PBE run on In2AlP2Sb(1 0 0) surface (I4mm, #107), 5.6 Å thick film finished: work function = 4.2 eV
PBEsol run on LaNiSnH2(11-20) surface (P6_3/mmc, #194), 8.9 Å thick film finished: work function = 4.0 eV
r2SCAN run on HfN (P63/mmc), (10-10) surface, 10.9 Å film finished: work function = 4.0 eV; vs experiment: HfN (Fm-3m): work function = 3.7 eV
HSE03 run on CrTiHfN3(0 1 0) surface (Imm2, #44), 6.5 Å thick film (remark: doubtful: this k-mesh is coarse for a metal) finished: work function = 2.8 eV